Ba2CuO3 (space group Immm), (100) surface, 3.8 Å film by r2SCAN+rVV10 => surface energy per unit area 0.90 J/m2
YSc2Te4 (space group C2/m), (001) facet, film 12.8 angstroms in thickness by r2SCAN+SOC (remark: doubtful: it includes the strain energy of another functional's geometry) => surface energy per unit area 0.92 J/m2
Hf2S3 (space group R-3), (11-20) surface, 12.1 Å film by HISS (remark: doubtful: it includes the strain energy of another functional's geometry) => surface energy per unit area 0.85 J/m2
LaMn2SiN (space group Cmcm), (100) facet, film 3.8 angstroms in thickness by PBEsol (remark: not the ground state) => surface energy per unit area 1.88 J/m2
CaRh2GaSi (space group P4/nmm), (100) facet, film 6.2 angstroms in thickness by r2SCAN+SOC => surface energy per unit area 1.42 J/m2
CuGa2AsSe2 (space group Cmc21), (100) facet, film 11.9 angstroms in thickness by HSE06 => surface energy per unit area 0.24 J/m2
CaAgGe2 (space group P21/m), (010) surface, 8.5 Å film by HSE06 (remark: doubtful: it includes the strain energy of another functional's geometry) => surface energy per unit area 0.76 J/m2
In2TeS4 (space group I4/m), (100) facet, film 3.6 angstroms in thickness by r2SCAN => surface energy per unit area 0.45 J/m2
HfPd5In4 (space group P4/mmm), (101) facet, film 9.7 angstroms in thickness by r2SCAN+D3(BJ)-ATM+SOC (remark: doubtful: it includes the strain energy of another functional's geometry) => surface energy per unit area 1.61 J/m2
Cd4S3Te (space group R3m), (11-20) surface, 6.3 Å film by SG4 (remark: doubtful: it includes the strain energy of another functional's geometry) => surface energy per unit area 0.31 J/m2
TiPdGe (space group P-6m2), (11-20) facet, film 4.3 angstroms in thickness by PBEsol => surface energy per unit area 1.75 J/m2
Sc5Al3 (space group I4/mmm), (100) facet, film 4.3 angstroms in thickness by PBEsol => surface energy per unit area 1.29 J/m2
RuIr (space group I41/amd), (110) facet, film 5.4 angstroms in thickness by r2SCAN => surface energy per unit area 3.15 J/m2
Sr2YS3 (space group P-3m1), (10-10) facet, film 10.5 angstroms in thickness by r2SCAN => surface energy per unit area 0.94 J/m2
Ag2GeSSe2 (space group Cmc21), (100) surface, 18.2 Å film by r2SCAN+D3(BJ)-ATM => surface energy per unit area 0.23 J/m2
LaIrSbO6 (space group P312), (11-20) facet, film 10.6 angstroms in thickness by PBEsol => surface energy per unit area 1.27 J/m2
CsRb2MgBr5 (space group Immm), (100) facet, film 10.5 angstroms in thickness by HSE06 => surface energy per unit area 0.15 J/m2
NaHgSe (space group C2/m), (010) facet, film 8.0 angstroms in thickness by PBEsol => surface energy per unit area 0.23 J/m2
CaYIr (space group F-43m), (110) facet, film 7.1 angstroms in thickness by optB86b-vdW (remark: doubtful: it includes the strain energy of another functional's geometry) => surface energy per unit area 1.10 J/m2
Ta5Sn (space group Cmmm), (010) facet, film 20.5 angstroms in thickness by PBEsol => surface energy per unit area 3.17 J/m2
Al2NP (space group Pmc21), (110) facet, film 6.0 angstroms in thickness by PET-OMAD-S+D3(BJ) (machine-learned potential) => surface energy per unit area 1.32 J/m2
PbS2 (lead disulfide) (space group Pnnm), (010) facet, film 10.5 angstroms in thickness by HSE06 => surface energy per unit area 0.17 J/m2
TiNbMnRu (space group P4mm), (110) facet, film 6.4 angstroms in thickness by r2SCAN (remark: doubtful) => surface energy per unit area 2.46 J/m2
CaMgSi2P4 (space group I-4), (100) facet, film 15.8 angstroms in thickness by LDA (remark: doubtful: it includes the strain energy of another functional's geometry) => surface energy per unit area 0.94 J/m2
Ag2HgSiS3Se (space group Cm), (010) facet, film 3.9 angstroms in thickness by r2SCAN => surface energy per unit area 0.43 J/m2
VRu3 (space group Pm-3m), (111) facet, film 8.7 angstroms in thickness by r2SCAN => surface energy per unit area 2.32 J/m2
Sc2S2Te (space group Immm), (010) surface, 7.6 Å film by r2SCAN => surface energy per unit area 0.43 J/m2
CsAgBr2 (space group P4/nmm), (100) surface, 10.4 Å film by PBEsol+D3(BJ) (remark: doubtful: it includes the strain energy of another functional's geometry) => surface energy per unit area 0.35 J/m2
CsCl-type LuCd (space group Pm-3m), (110) facet, film 15.3 angstroms in thickness by WC (remark: doubtful: it includes the strain energy of another functional's geometry) => surface energy per unit area 1.18 J/m2
RbO4Br (space group Pnma), (100) facet, film 4.7 angstroms in thickness by PBEsol => surface energy per unit area 0.12 J/m2
Ba2Ag (space group I4/mmm), (110) facet, film 11.5 angstroms in thickness by r2SCAN => surface energy per unit area 0.40 J/m2
K2NiF4-type calcium orthosilicate, (100) facet, film 8.9 angstroms in thickness by PBEsol+D3(BJ) (remark: doubtful: it includes the strain energy of another functional's geometry) => surface energy per unit area 1.76 J/m2